Computed values

formula  space group  case  theory  remark  result
Ge-Ge bond oxidation by HO2⁻ in water (Ge cluster model GeHF2-GeH3)  -  with 3 extra water molecules treated explicitly, 1 mol L⁻¹ etchant, oxidation via a multistep mechanism  ωB97M-V/SMD//B3LYP-D4  this method missed its lab check; probably too high, as this functional overestimates saddles with a long O-O bond  Gibbs energy of the second transition state relative to the separated reactants (Ge-O forms, Ge-Ge breaks, O-O breaks and H transfer, 25 °C) 60.4 kJ/mol
diamond-cubic Ge  Fd-3m, #227  complex formed by an interstitial fluorine atom and a germanium vacancy, at the measured lattice, charge -2, spin 1/2, about C1 symmetry, nucleus: Ge with 3 Ge at 2.47 to 2.54 Å and 1 F at 2.75 Å, 3.24 Å from the atom with the most spin  DD-PBE0 on HSE06 geometries  probably depends on the cell's size; sensitive to the k-mesh  net spin on the atom (in its Voronoi cell) 0.122 electrons
a free-standing (100) film of 3 cation layers cut from body-centred tetragonal (P42/mnm) AlN  -  indexed on a 5.3 × 5.3 × 3.1 Å cell, bare  r2SCAN on r2SCAN+rVV10 geometries  not checked against measurements  surface energy (mean of both faces) 1.7 J/m²; energy relative to the bulk wurtzite (P63mc) phase 646.9 meV per cation; energy of the crystal that it was cut from relative to the bulk wurtzite (P63mc) phase 63.7 meV per cation; magnitude of the difference between its faces' vacuum levels 0.00 eV
the reaction TiF4* + AlI3* → AlFI3* + TiF3* on Al-terminated Al3Ti(110)  -  -  harmonic transition-state theory on r2SCAN+rVV10//rev-vdW-DF2  the same calculation in rev-vdW-DF2 missed its lab check on barriers; may include the slab's own magnetism; only an estimate, as no saddle converged; further bonds break past the saddle  log10 of the backward rate constant in s⁻¹ (300 °C, per site at unit coverages) 1.4
gaseous RuCl2Br  -  name: bromodichlororuthenium  ωB97X-D3(BJ)  -  Ru-Cl distance (center to ligand) 2.198 Å; Ru-Br distance 2.294 Å; Br-Ru-Cl angle 104 degrees; Cl-Ru-Cl angle 152 degrees
[MoO2F2(H2O)2](aq) + HF(aq) = [MoOF3(OH)(H2O)](aq) + H2O  -  -  ωB97M-V/SMD//B3LYP-D4 with 12 explicit outer waters  not checked against measurements, and ωB97M-V/SMD's mean absolute error on binding constants is 1.8 log units; a species often fell apart among outer waters  log10 of the equilibrium constant at 25 °C -8.0; standard Gibbs energy of reaction at 25 °C 45.8 kJ/mol
amorphous Al2O3 on amorphous InGa3Zn2O8  -  O atom (bonded to 3 Al at 1.77 to 1.87 Å; 2.4 Å from the defect's centre; 5.3 Å into the amorphous Al2O3 from the interface) at an O vacancy (charge 0; 5.2 Å into the amorphous Al2O3 from the interface) in a stack  PBEsol ΔSCF on HSE06 geometries  atoms' shifts narrowly missed their lab check; one small model of the interface; includes this model's interface dipole  core-level O 1s binding-energy shift (relative to the mean line inside the amorphous InGa3Zn2O8 without the defect) 0.13 eV; initial-state part of the O 1s shift (relative to the mean line inside the amorphous InGa3Zn2O8 without the defect) -0.68 eV; final-state (screening) part of the O 1s shift (relative to the mean line inside the amorphous InGa3Zn2O8 without the defect) 0.81 eV
6-atom Mo cluster on bare Si0.5Ge0.5(100), with buckled dimers (p(2×2))  -  lowest-energy geometry found, no chemical reaction with the support  DFT-PBEsol  the same calculation in r2SCAN+rVV10 missed its lab check; may include a change of the surface itself; an atom lies within the surface; a larger cell may hold a lower, longer shape; rests on an intact structure that is metastable against reacting with the surface  energy per atom relative to the bulk metal 1.38 eV; binding energy per atom against free atoms (positive if bound) 5.74 eV; energy to split into adsorbed clusters of 3 and 3 atoms 0.76 eV
dissociation of Si(CH3)(OC(CH3)(CHC(CH3)(O)))* into SiOC(CH3)(CHC(CH3)(O))* and CH3* on the Cu(111) surface  -  -  harmonic transition-state theory on optB88-vdW//rev-vdW-DF2  the same calculation in rev-vdW-DF2 missed its lab check on barriers  log10 of the forward rate constant in s⁻¹ (200 °C) -2.2; log10 of the forward rate constant in s⁻¹ (300 °C) 0.5; log10 of the forward rate constant in s⁻¹ (400 °C) 2.5; log10 of the backward rate constant in s⁻¹ (300 °C, per site at unit coverages) 10.8
low-cristobalite SiO2(101) with 4.9 single silanol groups per square nanometre  -  reaction O-SiMe3* + Hf(NEtMe)4 → O-Hf(NEtMe)3* + SiMe3(NEtMe) (inhibitor's displacement; following O-H* + SiMe3(NMe2) → O-SiMe3* + HNMe2; the grafted Si is bonded to one O of the surface), lateral cell area of 1.63 nm²  ωB97M-V//r2SCAN+rVV10  not checked against measurements  adsorption energy before reaction (negative if bound) -1.17 eV; reaction energy (from the separated reactants to the separated products, at the best site found) -1.08 eV
free-standing (001) slab of tetragonal (P42/nmc) ZrO2 with 4 cation layers  -  Miller indices referred to a 3.6 × 3.6 × 5.2 Å cell, clean surface  r2SCAN+rVV10  not checked against measurements  mean cation Bader charge in cation layer 1 (counted from the surface, mean of both faces) 2.60 e; mean cation Bader charge in cation layer 2 (counted from the surface, mean of both faces) 2.67 e
hydrolytic cleavage of Si–H by liquid water in the Si(GeH3)(SiH3)2–H cluster representing SiGe  -  model with 3 extra explicit waters, reacting associatively in pure water  B3LYP-D4/C-PCM  this method missed its lab check  Gibbs energy rise at 25 °C (between the two points that set ωB97M-V's barrier) 150.6 kJ/mol
amorphous In-Zn mixed oxide with a molar In-to-Zn ratio of 1:1  -  In atom (bonded to 5 O; 2.36 Å from the defect) at an O vacancy (charge 0; the missing O was bonded to 4 In; nearest metals In at 1.9 Å, In at 2.1 Å, In at 2.2 Å, In at 2.4 Å and Zn at 3.5 Å)  HSE06 on r2SCAN geometries  such values missed their lab check, which had only other elements; a learned potential made the glass; it may ionize in a larger cell  quadrupole coupling C_Q of ¹¹⁵In 166 MHz
clean c-TaN(100) with a distorted structure  -  Si atom (in H2ISi; bonded to 2 H and I, and to Ta of the surface) of reacted SiH2I2 (split into H2ISi (on Ta) and I (on Ta)), coverage 0.65 × 10¹⁴ cm⁻²  PBEsol ΔSCF on r2SCAN+rVV10 geometries  its lab check passed, but had no case like this; the thin slab distorts; the surface is metastable, as it has a lower form; the slab is probably too thin, so it may be 0.4 eV off; other products may be lower  core-level Si 2p3/2 binding energy (from the Fermi level, calibrated to one measured line) 100.15 eV
the gas-phase dissociative electron attachment e⁻ + CrOBr2 → CrBr2 + O⁻  -  -  CCSD(T)//ωB97X-D3(BJ)  not checked against measurements; some of this molecule's thresholds have a large triples correction; spin-contaminated  thermochemical threshold energy at 0 K 3.59 eV
elementary step Ir(CH2CHCH2)(CO)* → Ir(CO)* + CH2CHCH2* on IrAl(110) with mixed Al/Ir termination  -  -  harmonic transition-state theory on RPBE//rev-vdW-DF2  -  log10 of the forward rate constant in s⁻¹ (200 °C) -1.5; log10 of the forward rate constant in s⁻¹ (300 °C) 1.0; log10 of the forward rate constant in s⁻¹ (400 °C) 2.7; log10 of the backward rate constant in s⁻¹ (300 °C, per site at unit coverages) 5.2